Computed values

crystal	space group	system	functional	average volume per atom [Å³/atom]
PtInSi	#129	-	SevenNet-l3i5 (machine-learned potential)	19
MgZnC	#129	SL with (m, n) = (1, 1)	r2SCAN meta-GGA	12
TiSnS$_{4}$	#82	SL with (m, n) = (1, 1)	PET-OMat-S (machine-learned potential)	29
CdPbAs$_{2}$	#122	-	DFT (PBEsol)	30